DFT results

Q: What does DFT-r2SCAN give for LaNaRb$_2$Sb$_2$ in Ibam, #72?
A: The magnetization M is 0.00 μB/atom.

Task: estimate the DFT-r2SCAN result for Sb$_2$O$_5$ in Fdd2, #43.
Answer: magnetization M 0.00 μB/atom

Task: estimate the DFT-r2SCAN result for AcAsTe in Pnma, #62.
Answer: magnetization M 0.00 μB/atom

Q: What does DFT-PBE give for Rb3BiBr6 in P21/c?
A: The magnetization M is 0.00 μB/atom.